Computed values

DFT (r2SCAN) run on CaZnSbF (P4/nmm, tetragonal) finished: electron effective mass in the ab plane = 0.13 m_0, electron effective mass along [001] = 4.6 m_0
DFT (r2SCAN) run on RbAg2Hg2F7 (Immm, orthorhombic) finished: a-axis electron effective mass = 0.40 m_0, electron effective mass along [001] = 0.41 m_0, electron effective mass along b = 0.46 m_0
DFT (r2SCAN) run on LiBaAgSiS4 (I-4, tetragonal) finished: electron effective mass in the ab plane = 0.53 m_0, electron effective mass along [001] = 0.43 m_0
DFT (r2SCAN) run on BaHg2ZnF8 (P2/m) finished: me* at 5° from [101] = 0.46 m_0, electron effective mass along b = 0.49 m_0, me* at 4° from [10−1] = 0.58 m_0